We ran DFT (r2SCAN) on Sc on Sn's site in rutile SnO2 (space group P42/mnm) (charge -1) and found that its Sc displacement from the ideal lattice site is 0.00 Å.
When the Sc$_\text{Si}$ defect in Si-I (charge state +1, Sc relaxed off-center) is calculated with DFT (r2SCAN) (remark: rough, as its electronic state depends on the k-points), the Sc displacement from the ideal lattice site is 0.68 Å.